When CoPdP [P4/nmm] is calculated with optB86b-vdW, the electronic density of states near the Fermi level (within about 0.2 eV) is 0.263 states/eV per atom.

We ran AM05 on chalcopyrite As2CdSn and found that its V/N is 28.2 Å3/atom.

When Ag3Ga [Pm-3m] (under biaxial strain of -1.6% in the (111) plane) is calculated with PBEsol, the electronic density of states near the Fermi level (within about 0.2 eV) is 0.305 states/eV per atom, the average band velocity magnitude at EF is 11.44 10⁵ m/s, the ΔE vs. the undeformed cell is 5.247 meV/atom and the ⟨σ∥⟩ (tension positive) is -3.134 GPa.

We ran r²SCAN on OPt3S2SeTe2 [Cm] (remark: doubtful: it relaxed to a cell whose proportions differ from the given one's by over 8%) and found that its K0 is 33 GPa.

When BPSi2 [I-42d] is calculated with r²SCAN (remark: without LO-TO splitting), the top zone-centre optical mode is 765 cm^-1.

When monoclinic AlNbO4 [C2/m] (under biaxial strain of -1% in the (001) plane) is calculated with r²SCAN, the ΔE vs. the undeformed cell is 2.997 meV/atom and the ⟨σ∥⟩ (tension positive) is -4.145 GPa.

When MgSe5Zn4 [I-4m2] is calculated with r²SCAN, the lowest optical-branch frequency at the BZ center (negative for an imaginary mode) is 49.15 cm^-1, the average electronic part of the relative permittivity is 5.893, the directionally averaged long-wavelength refractive index is 2.428 and the birefringence n∥ − n⊥ relative to the optic axis is -0.027.

When AuCuGaInTe4 [I-4] is calculated with r²SCAN (remark: without LO-TO splitting), the top zone-centre optical mode is 199 cm^-1.